Calculated properties

orthorhombic CuGa₂Pd₃ in No. 72, (010) face, 13.1 Å film by HSE06 hybrid DFT → near-Fermi-level density of states (DOS, window half-width ≈ 0.2 eV) 0.235 states/eV per atom
Y3GeTe2 in C2/m by vdW-DF3-opt1 → near-Fermi-level density of states (DOS, window half-width ≈ 0.4 eV) 0.338 states/eV per atom
tetragonal FO₄Rb₃ in No. 139, (100) face, 8.1 Å film by SevenNet-0 (machine-learned potential) → E_surf 0.24 J m-2
monoclinic BGaPSb in No. 8, neutral Sb vacancy (site 2 of 3), 24-atom cell, from the pure elements by rev-vdW-DF2 (remark: doubtful: it includes the strain energy of another functional's geometry) → ΔEf 1.10 eV